amorphous HfO2 with 6.7×10¹⁴ OH/cm², reaction O-H* + HfCp(OMe)3 → O-Hf(C5H5)(OMe)2* + MeOH (HfCp(OMe)3 = (cyclopentadienyl)trimethoxohafnium) at a full inhibitor layer of aniline (bound by aniline + OH* → C6H6N* + H2O; 4.2 per nm²), less one molecule per cell,, at a gas pressure of 10 Pa, in a 1.19 nm² simulation cell by transition-state theory on ωB97M-V//r²SCAN+rVV10 (remark: not checked against measurements; from a constrained structure, not a true saddle; one patch of a glass that a learned potential made; the top may be a constrained point on the way into the layer; with estimated vibrations) -> log10 of the net rate per site in s⁻¹ at 150 °C, ignoring competing reactions 2.1, log10 of the net rate per site in s⁻¹ at 250 °C, ignoring competing reactions 1.2, log10 of the net rate per site in s⁻¹ at 350 °C, ignoring competing reactions 0.7
bare W(110), reaction MoCl5 → MoCl4* + Cl* at a full inhibitor layer of acetone (bound by acetone → C3H5O* + ½ H2; 4.7 per nm²), less one molecule per cell,, 1.48 nm² cell, gas at 10 Pa by transition-state theory on optB88-vdW//r²SCAN+rVV10 (remark: not checked against measurements; the inhibitors move aside, over an unknown barrier; the product can fall back, so it assumes a further step that takes 1 s; with estimated vibrations) -> log10 of the net rate per site in s⁻¹ at 250 °C, ignoring competing reactions -3.6, log10 of the net rate per site in s⁻¹ at 400 °C, ignoring competing reactions -2.6, log10 of the net rate per site in s⁻¹ at 550 °C, ignoring competing reactions -1.9
bare TiN(100) surface, reaction ZrCp(NMe2)3 → Zr(NMe2)3* + C5H5* (ZrCp(NMe2)3 = (cyclopentadienyl)tris(dimethylamido)zirconium), at a gas pressure of 10 Pa, in a 1.16 nm² simulation cell by transition-state theory on optB88-vdW//r²SCAN+rVV10 (remark: r2SCAN+rVV10 missed its lab check on sticking probabilities; crowded by its periodic images; from a constrained structure, not a true saddle; the product can fall back, so it assumes a further step that takes 1 s; with estimated vibrations) -> log10 of the net rate per site in s⁻¹ at 150 °C, ignoring competing reactions -0.5, log10 of the net rate per site in s⁻¹ at 250 °C, ignoring competing reactions 0.1, log10 of the net rate per site in s⁻¹ at 350 °C, ignoring competing reactions -1.8, log10 of the net rate per site in s⁻¹ at 450 °C, ignoring competing reactions -4.0
pristine Cu(111), reaction [C4H9S]* + SiH3(NSi2H6) → NSi2H6* + [C4H9S]SiH3 at a full inhibitor layer of butanethiol (bound by BuSH → C4H9S* + ½ H2; 6.1 per nm²), less one molecule per cell,, at a gas pressure of 10 Pa, in a 1.48 nm² simulation cell by transition-state theory on optB88-vdW//r²SCAN+rVV10 (remark: not checked against measurements; an unconfirmed saddle; other bonds change too; with estimated vibrations) -> log10 of the net rate per site in s⁻¹ at 150 °C, ignoring competing reactions -26.2, log10 of the net rate per site in s⁻¹ at 250 °C, ignoring competing reactions -21.6, log10 of the net rate per site in s⁻¹ at 350 °C, ignoring competing reactions -18.4
bare Mo(110), reaction C4H9S* → C4H9* + S* at a full inhibitor layer of butanethiol (bound by BuSH → C4H9S* + ½ H2; 5.9 per nm²), 1.54 nm² cell by transition-state theory on rev-vdW-DF2//r²SCAN+rVV10 (remark: r2SCAN+rVV10 missed its lab check on layers' densities and losses; a structure isn't fully relaxed; the loss may only thin the layer; the product can fall back, so it assumes a further step that takes 1 s; the products may lie far above their lowest places; with estimated vibrations) -> log10 of the net rate per site in s⁻¹ at 150 °C, ignoring competing reactions 3.4, log10 of the net rate per site in s⁻¹ at 250 °C, ignoring competing reactions 2.8, log10 of the net rate per site in s⁻¹ at 350 °C, ignoring competing reactions 2.3, log10 of the net rate per site in s⁻¹ at 450 °C, ignoring competing reactions 1.9
a-Si3N4 with an areal density of 4.3 per nm² for NH2 and 4.3 per nm² for NH, reaction [C2H4S2]H* + Ru(EtCp)2 → [C2H4S2]Ru(EtCp)* + EtCpH (Ru(EtCp)2 = bis(ethylcyclopentadienyl)ruthenium) at a full inhibitor layer of 1,2-ethanedithiol (bound by ethanedithiol + NH2* → C2H5S2* + NH3; 3.4 per nm²), at a gas pressure of 10 Pa, in a 1.16 nm² simulation cell by transition-state theory on r²SCAN+rVV10 (remark: not checked against measurements; crowded by its periodic images; its edge-sharing tetrahedra may be unusually reactive; one patch of a glass that a learned potential made; the reference layer relaxed to a lower form; the slab has a lower form; with estimated vibrations) -> log10 of the net rate per site in s⁻¹ at 150 °C, ignoring competing reactions -11.6, log10 of the net rate per site in s⁻¹ at 250 °C, ignoring competing reactions -9.5, log10 of the net rate per site in s⁻¹ at 350 °C, ignoring competing reactions -8.1
Si0.5Ge0.5(100)-p(2×2) (bare surface, buckled dimers), reaction SiCl4 → SiCl3* + Cl*, at a gas pressure of 10 Pa, in a 1.22 nm² simulation cell by transition-state theory on r²SCAN+rVV10 (remark: this method missed its lab check on sticking probabilities; a lower path may exist; one random arrangement of the alloy; the product may have a lower form; the saddle covers only part of the step) -> log10 of the net rate per site in s⁻¹ at 250 °C, ignoring competing reactions -0.1, log10 of the net rate per site in s⁻¹ at 350 °C, ignoring competing reactions 0.1, log10 of the net rate per site in s⁻¹ at 450 °C, ignoring competing reactions 0.1
amorphous SiO2 with 4.1×10¹⁴ OH/cm², reaction O-[C3H9Si]* + SiH2I2 → O-SiH2I* + [C3H9Si]I at a full inhibitor layer of (dimethylamino)trimethylsilane (bound by SiMe3(NMe2) + H* → SiC3H9* + C2H7N; 2.8 per nm²), at a gas pressure of 10 Pa, in a 1.45 nm² simulation cell by transition-state theory on r²SCAN+rVV10 (remark: not checked against measurements; one patch of a glass that a learned potential made; the slab has a lower form; with estimated vibrations) -> log10 of the net rate per site in s⁻¹ at 250 °C, ignoring competing reactions -20.1, log10 of the net rate per site in s⁻¹ at 400 °C, ignoring competing reactions -15.8, log10 of the net rate per site in s⁻¹ at 550 °C, ignoring competing reactions -13.1
amorphous Al2O3 with 7.2 F per nm², reaction [C6H6N]H* + Hf(NMe2)4 → [C6H6N]Hf(NMe2)3* + HNMe2 (Hf(NMe2)4 = tetrakis(dimethylamido)hafnium) at a full inhibitor layer of aniline (bound by aniline → aniline*; 0.9 per nm²), 1.11 nm² cell, gas at 10 Pa by transition-state theory on rev-vdW-DF2//r²SCAN+rVV10 (remark: not checked against measurements; an unconfirmed saddle; one patch of a glass that a learned potential made; the slab has a lower form; with estimated vibrations) -> log10 of the net rate per site in s⁻¹ at 150 °C, ignoring competing reactions 3.9, log10 of the net rate per site in s⁻¹ at 250 °C, ignoring competing reactions 2.9, log10 of the net rate per site in s⁻¹ at 350 °C, ignoring competing reactions 1.8
pristine Ru(0001), reaction Ru(EtCp)2 → C14H17Ru* + H* (by C-H scission; Ru(EtCp)2 = bis(ethylcyclopentadienyl)ruthenium) at a full inhibitor layer of (dimethylamino)dimethyl(3,3,3-trifluoropropyl)silane (bound by SiMe2(C2H4CF3)(NMe2) → SiC7H15NF3* + ½ H2; 1.9 per nm²), at a gas pressure of 10 Pa, in a 1.57 nm² simulation cell by transition-state theory on r²SCAN+rVV10 (remark: not checked against measurements; an unconfirmed saddle; assumes that the H is carried off; may include the layer's own decomposition; other bonds change too; the inhibitors move aside, over an unknown barrier; the true top may be higher; with estimated vibrations) -> log10 of the net rate per site in s⁻¹ at 150 °C, ignoring competing reactions 4.2, log10 of the net rate per site in s⁻¹ at 250 °C, ignoring competing reactions 4.1, log10 of the net rate per site in s⁻¹ at 350 °C, ignoring competing reactions 4.1
native oxide of Co metal (wurtzite CoO(0001) model, 5.7 bridging OH groups per nm²), reaction MoCl5 → MoCl4* + Cl* at a full inhibitor layer of 3-hexyne (bound by hexyne + H* → C6H11*; 2.8 per nm²), less one molecule per cell,, at a gas pressure of 10 Pa, in a 1.40 nm² simulation cell by transition-state theory on r²SCAN+rVV10 (remark: not checked against measurements; a surface atom is drawn up, over an unknown barrier; the product can fall back, so it assumes a further step that takes 1 s; with estimated vibrations) -> log10 of the net rate per site in s⁻¹ at 250 °C, ignoring competing reactions 1.0, log10 of the net rate per site in s⁻¹ at 400 °C, ignoring competing reactions 0.9, log10 of the net rate per site in s⁻¹ at 550 °C, ignoring competing reactions 0.8
2×1 reconstruction of Si(100) with one OH and one H coadsorbed on each dimer and OH at the same end of every dimer in a row, reaction Ru(tmm)(CO)3 → Ru(tmm)(CO)2* + CO (Ru(tmm)(CO)3 = tricarbonyl(trimethylenemethane)ruthenium) at a full inhibitor layer of (dimethylamino)trimethylsilane (bound by SiMe3(NMe2) + H* → SiC3H9* + C2H7N; 3.4 per nm²), less one molecule per cell,, at a gas pressure of 10 Pa, in a 1.18 nm² simulation cell by transition-state theory on optB88-vdW//r²SCAN+rVV10 (remark: not checked against measurements; from a constrained structure, not a true saddle; with estimated vibrations) -> log10 of the net rate per site in s⁻¹ at 150 °C, ignoring competing reactions -12.7, log10 of the net rate per site in s⁻¹ at 250 °C, ignoring competing reactions -10.4, log10 of the net rate per site in s⁻¹ at 350 °C, ignoring competing reactions -8.8